Calculated properties

[r2SCAN+rVV10//rev-vdW-DF2] CH₂OH adsorbate on Rh(211) precovered with acetylacetonate (acac) at an areal density of 1.7 nm⁻², 1.78 nm² cell, acac: acetylacetonate (remark: the same calculation in rev-vdW-DF2 missed its lab check on clean surfaces; the slab's lower magnetic state isn't used): formation energy (against CH4(g), H2O(g) and H2(g)) = 0.55 eV
[optB88-vdW//rev-vdW-DF2] Ni(CH3CH(CH3)NC(CH3)NC(CH3)CH3) adsorbed on Al-terminated Ni2Al3(10-11) (remark: the same calculation in rev-vdW-DF2 missed its lab check): formation energy (against Ni(s), CH4(g), NH3(g) and H2(g)) = 4.29 eV
[rev-vdW-DF2] atomic H adsorbed on Ru(10-15) precovered with 8.9 H per nm², 1.69 nm² cell (remark: this method missed its lab check on clean surfaces): formation energy (against H2(g)) = -0.48 eV
[rev-vdW-DF2] TaCp(CO)3 adsorbed on N-terminated ε-TaN(10-11) (remark: this method missed its lab check; some starts fell apart, so it may be short-lived): formation energy (against Ta(s), CH4(g), H2O(g) and H2(g)) = 6.05 eV
[HISS] interstitial hydrogen near the interface between amorphous HfO₂ and monolayer WSe₂, 0.4 Å into the monolayer WSe2 from interface 2, bonded to 1 O at charge +1, bonded to 1 Hf at charge -1, Fermi level at the VBM of monolayer WSe2, against H2 molecules (remark: one site in one model; its depth differs with its charge; not checked against measurements): formation energy (charge +1) = -1.65 eV
[r2SCAN] near-interface Si vacancy in Si₂N₂O/Si(001), 0.9 Å into the Si from interface 1, at a site bonded to 2 N + 2 Si, Fermi level at the VBM of Si, against Si (remark: one site in one model; not converged with the cell's size; not checked against measurements): formation energy (charge -3) = 7.05 eV
[r2SCAN+rVV10//rev-vdW-DF2] Ru(CH₂C(CH)CH₂) adsorbate on the RuAl(110) slab with a terminating layer of Al and Ru (remark: the same calculation in rev-vdW-DF2 missed its lab check; the slab's lower magnetic state isn't used): formation energy (against Ru(s), CH4(g) and H2(g)) = 4.67 eV
[r2SCAN+rVV10//rev-vdW-DF2] MoBr on Br/Mo(110) at an Br precoverage of 6.2 atoms/nm², lateral cell area: 1.12 nm² (remark: the same calculation in rev-vdW-DF2 missed its lab check on clean surfaces; an adsorbed state may be short-lived): formation energy (against Mo(s), HBr(g) and H2(g)) = -0.18 eV, change in adsorption energy from the clean surface (positive if weaker) = 0.87 eV
[RPBE//rev-vdW-DF2] CH₂OH adsorbed on the (111) surface of Ir precovered with 2.5 Me-amd per nm², 1.61 nm² cell, Me-amd: N,N'-dimethylacetamidinate (remark: the same calculation in rev-vdW-DF2 missed its lab check on clean surfaces): formation energy (against CH4(g), H2O(g) and H2(g)) = 1.89 eV
[r2SCAN] interstitial Si near the interface of HfO2/SiO2 on Si(001), 2.5 Å into the amorphous HfO2 from interface 2, the first interface of SiO2 with HfO2, bonded to 1 Hf + 3 O at charge +2, bonded to 1 Hf + 3 O at charge 0, Fermi level at the VBM of Si, against Si (remark: one site in one model; not checked against measurements): formation energy (charge +1) = 1.42 eV
[optB88-vdW//rev-vdW-DF2] atomic H adsorbed on Si-terminated TaSi2(10-12) precovered with 7.9 N per nm², 1.53 nm² cell (remark: the same calculation in rev-vdW-DF2 missed its lab check on clean surfaces; the surface itself rearranges; the search may have missed a lower arrangement of the layer; may include a further rebuilding of the surface): formation energy (against H2(g)) = -1.14 eV, change in adsorption energy from the clean surface (positive if weaker) = -0.81 eV
[HSE06] F_O in amorphous In-Ga-Zn-O (In:Ga:Zn = 2:3:1), in place of an O atom that was bonded to Ga at 1.86 and 2.06 Å and In at 2.20 and 2.23 Å, Fermi level at the bottom of the conduction band, with 1/2 F₂ and 1/2 O₂ as references (remark: a learned potential made the glass; not checked against measurements; one site in one model): formation energy (charge +1) = -0.02 eV
[HISS] V_O near the interfaces of a ZrO₂/SiO₂ bilayer on Si(001), 0.8 Å into the amorphous SiO2 from interface 3, the second interface of SiO2 with ZrO2, at a site bonded to 1 Si + 2 Zr, Fermi level at the VBM of Si, against O2 molecules (remark: one site in one model; a nearby site is lower; a lower state of another sort isn't counted; not checked against measurements): formation energy (charge 0) = 6.44 eV
[HSE06 (relaxed in HSE06)] a-In-Zn-O (In:Zn = 1:3) containing an O_i defect, at a site where it rests at charge 0 as a peroxide ion, with O bonded to Zn at 1.94 Å, Zn at 2.08 Å, Zn at 2.15 Å, and O bonded to Zn at 1.99 Å, Zn at 2.14 Å, Zn at 2.29 Å, Fermi level at the conduction band minimum, against ½O2 (remark: a learned potential made the glass; not checked against measurements, and a related check on crystals missed; one site in one model; includes a lasting rearrangement of the glass; a lower form of another sort isn't counted): formation energy (charge -1) = 0.94 eV
[optB88-vdW//rev-vdW-DF2] Al(CH₃)₂ on the Al/Cu-terminated (101) facet of the θ phase of CuAl₂ (remark: the same calculation in rev-vdW-DF2 missed its lab check): formation energy (against Al(s), CH4(g) and H2(g)) = 0.37 eV
[HSE06] O vacancy near the interface between amorphous Al₂O₃ and bixbyite In₂O₃(001), Al₂O₃ on top, 0.0 Å into the amorphous Al2O3 from interface 2, at a site bonded to 2 Al + 2 In, Fermi level at the VBM of bixbyite In2O3, against O2 molecules (remark: one site in one model; the defect moves or rebonds away from this site; not converged with the cell's size; not checked against measurements): formation energy (charge 0) = 4.58 eV